Compound, Space group, System, measured, Method, Remark, Result
orthorhombic Ti2Ta2SeS, No. 74, -, -, rVV10, -, compression modulus 68 GPa
NaSe2F2, C2/m, -, -, HSE06, -, enthalpy of formation -1.26 eV/atom
cubic CaGeF6, No. 225, -, -, PBEsol, doubtful, hole conductivity effective mass (directional harmonic mean) 4.465 m₀
orthorhombic ScRhAgAu, No. 47, -, -, LDA, -, electronic density of states near the Fermi level (within about 0.2 eV) 0.136 states/eV per atom
HgZn3S3Te, R3m, -0.8% uniaxial strain along [1-100], -, PET-MAD-S 1.6+D3(BJ) (machine-learned potential), -, lowest zone-center optical phonon frequency (negative if imaginary) 15.06 cm⁻¹
zincblende magnesium telluride, -, "(001) biaxial strain, ε = +2.4%", -, PBEsol, -, strain energy E_s 3.753 meV per atom; average of the two in-plane principal stresses (tension taken as positive) 0.732 GPa
tetragonal hafnium germanate (HfGeO4), No. 88, "(001) biaxial strain, ε = -1.2%", -, LDA, -, calculated band gap 4.35 eV
rhombohedral CsAcTeSe, No. 160, uniaxially strained by -0.5% along [11-20], -, PBEsol, without LO-TO splitting, top zone-centre optical mode 131 cm⁻¹
rhombohedral NaSc2BiO6, No. 146, under 4 GPa pressure, -, HSE06, -, calculated E_g^dir 3.645 eV
tetragonal Li3UO4, No. 139, -, -, OFR2, -, average volume per atom 10.3 Å3/atom
trigonal Na2LiRhH6, No. 164, "(0001) biaxial strain, ε = +1.6%", -, HSE06, -, calculated E_g^dir 4.313 eV; strain energy E_s 1.084 meV per atom; average of the two in-plane principal stresses (tension taken as positive) 0.903 GPa
zircon-type hafnium(IV) silicate, -, under 5 GPa pressure, HfSiO4 (amorphous) at ambient pressure: band gap = 6.0 eV, LDA, -, calculated band gap 5.43 eV
monoclinic RbNa2Sc3S6, No. 8, -, -, HSE06, without LO-TO splitting, top zone-centre optical mode 354 cm⁻¹
rhombohedral ordered Ba0.5Sr0.5Te, No. 160, -, -, LDA, -, effective mass of electrons 0.49 m₀
trigonal HgCd3Se3Te, No. 156, -, -, Stillinger-Weber (force field), without LO-TO splitting, top zone-centre optical mode 253 cm⁻¹
monoclinic Cu2In2SO3, No. 8, -, -, r2SCAN, "doubtful: the cells may differ in a second way, such as a distortion that only some of them made, so their differences needn't come from the stated change", enthalpy of formation -1.05 eV/atom
orthorhombic SrZn2Al2, No. 69, -, -, PET-OMAD-S (machine-learned potential), -, average volume per atom 19.9 Å3/atom
cubic rubidium hexafluorotantalate(V) (RbTaF6), No. 225, -, -, PBEsol, -, static relative permittivity 3.5
K2NiF4-type dibarium stannate, -, "(001) biaxial strain, ε = +0.8%", -, rev-vdW-DF2, -, calculated E_g^dir 2.932 eV
TiAlCu2, P4/nmm, -, -, PBEsol, -, bulk resistivity at room temperature 19.0 μΩ·cm
rhombohedral GaBAs2, No. 160, under 2.5 GPa pressure, -, r2SCAN, without LO-TO splitting, top zone-centre optical mode 661 cm⁻¹
LaOsSi3, I4mm, -, -, r2SCAN, -, enthalpy of formation -0.67 eV/atom
ZnO, I4/m, -, "ZnO (phase not stated): band gap = 3.35 eV (bulk, listed as optical band gap)", WC, -, calculated band gap 1.12 eV
K2Au2Se3S, Amm2, -, -, PBEsol, -, average volume per atom 26.3 Å3/atom
monoclinic ordered TiSi0.75Ge0.25, No. 8, -, -, r2SCAN+SOC, -, electronic density of states near the Fermi level (within about 0.4 eV) 0.449 states/eV per atom
orthorhombic K2Na2TiTe4, No. 21, -, -, PET-MAD-S 1.6 (machine-learned potential), -, average volume per atom 39.7 Å3/atom
tetragonal NiCoGa2, No. 123, -, -, PET-OMat-S (machine-learned potential), -, average volume per atom 12.2 Å3/atom
orthorhombic ZrTa2C2, No. 71, -, -, r2SCAN+D3(BJ), -, average volume per atom 13.8 Å3/atom
CsCl-type cobalt monosilicide, No. 221, uniaxially strained by +1% along [001], -, HSE06, -, average volume per atom 10.6 Å3/atom
tetragonal ordered MgSe0.4Te0.6, No. 119, "+1.6% [001] uniaxial strain, lateral dimensions fixed", -, r2SCAN, -, average nearest-neighbor distance 2.708 Å; distance from selenium to the closest atom in its first coordination shell 2.620 Å; maximum first-shell Se–neighbour separation r_max 2.628 Å
orthorhombic VNbN2, No. 25, lattice fixed to that of TaNbN2, -, WC, -, calculated band gap 0.00 eV
orthorhombic HfZrPt2Ga4, No. 38, -, -, MACE-MPA-0 (machine-learned potential), -, lowest zone-center optical phonon frequency (negative if imaginary) 70.74 cm⁻¹